First-principles data

Formula  System  Method  Remark  Result
amorphous In-Ga-Zn-O (In:Ga:Zn = 1:3:6)  H atom (neighbours Zn at 1.70 Å (which has 4 O), In at 2.30 Å (4 O); nearest O at 2.31 and 2.46 Å) at interstitial H (charge 0; as H on metal; nearest metals Zn at 1.7 Å, In at 2.3 Å, Zn at 2.5 Å, Ga at 2.6 Å and Ga at 3.2 Å)  LAK on r2SCAN geometries  a learned potential made the glass; the structure isn't a minimum in HSE06; this form is never the stable one in HSE06  isotropic ¹H HFCC 793 MHz; principal value of A(¹H) with the smallest magnitude 791 MHz; principal hyperfine parameter Aii of ¹H (second largest in magnitude) 792 MHz; principal ¹H hyperfine coupling constant of greatest magnitude 794 MHz
amorphous InGaZnO4 of low density (5.24 g/cm³)  H atom (neighbours Ga at 1.59 Å (which has 4 O); nearest O at 2.83 and 2.85 Å) at an O vacancy holding one H (charge 0; as H on metal; the missing O was bonded to 2 Ga and 1 Zn; nearest metals Ga at 1.8 Å, Ga at 2.0 Å, Zn at 2.3 Å, In at 3.4 Å and In at 3.9 Å)  HSE06 on r2SCAN geometries  not checked against measurements; a learned potential made the glass; it may ionize in a larger cell; this form is never the stable one in HSE06  isotropic ¹H HFCC 58.7 MHz; principal value of A(¹H) with the smallest magnitude 51.5 MHz; principal hyperfine parameter Aii of ¹H (second largest in magnitude) 53.4 MHz; principal ¹H hyperfine coupling constant of greatest magnitude 71.2 MHz
amorphous In-Ga-Zn oxide (In:Ga:Zn = 3:1:2)  H atom (neighbours In at 2.40 Å (which has 5 O); nearest O at 2.40 and 2.58 Å) with the most spin in its sphere at interstitial H (charge 0; as H on metal; nearest metals In at 2.4 Å, Zn at 2.7 Å, Zn at 2.8 Å, Zn at 3.0 Å and In at 3.1 Å)  LAK on r2SCAN geometries  a learned potential made the glass; the structure isn't a minimum in HSE06; this form is never the stable one in HSE06  isotropic ¹H HFCC 1298 MHz; principal value of A(¹H) with the smallest magnitude 1295 MHz; principal hyperfine parameter Aii of ¹H (second largest in magnitude) 1299 MHz; principal ¹H hyperfine coupling constant of greatest magnitude 1301 MHz
amorphous In-Zn oxide (In:Zn = 1:3)  H atom (neighbours Zn at 1.76 Å (which has 4 O), Zn at 1.80 Å (4 O); nearest O at 2.29 and 2.41 Å) with the most spin in its sphere at interstitial H (charge 0; as H on metal; nearest metals Zn at 1.8 Å, Zn at 1.8 Å, Zn at 2.4 Å, Zn at 3.0 Å and Zn at 3.1 Å)  HSE06 on r2SCAN geometries  a learned potential made the glass; the structure isn't a minimum in HSE06; this form is never the stable one in HSE06  isotropic ¹H HFCC 808 MHz; principal value of A(¹H) with the smallest magnitude 804 MHz; principal hyperfine parameter Aii of ¹H (second largest in magnitude) 807 MHz; principal ¹H hyperfine coupling constant of greatest magnitude 813 MHz
amorphous In-Ga-Zn oxide (In:Ga:Zn = 2:3:1)  H that isn't a hydroxyl's at an O vacancy holding one H (charge 0; with one electron trapped on metals)  HSE06 on r2SCAN geometries  not checked against measurements; a learned potential made the glass; such forms are almost never the stable ones; some sites may ionize in a larger cell  ¹H isotropic hyperfine coupling a_iso averaged over 8 sites 83 MHz; minimum isotropic ¹H hyperfine coupling constant over 8 sites 4 MHz; A_iso(¹H) (maximum of 8 sites) 281 MHz; ¹H isotropic HFCC std. dev. (1σ, 8 sites) 101 MHz
amorphous Ga-Zn-O with Ga:Zn = 1:2  H atom (neighbours Ga at 1.55 Å (which has 3 O); nearest O at 2.65 and 2.82 Å) at an O vacancy holding one H (charge 0; as H on metal; the missing O was bonded to 3 Ga; nearest metals Ga at 1.7 Å, Ga at 1.9 Å, Ga at 2.1 Å, Zn at 2.6 Å and Zn at 3.4 Å)  LAK on r2SCAN geometries  not checked against measurements; a learned potential made the glass; it may ionize in a larger cell; this form is never the stable one in HSE06  isotropic ¹H HFCC 54.1 MHz; principal value of A(¹H) with the smallest magnitude 51.1 MHz; principal hyperfine parameter Aii of ¹H (second largest in magnitude) 52.1 MHz; principal ¹H hyperfine coupling constant of greatest magnitude 59.2 MHz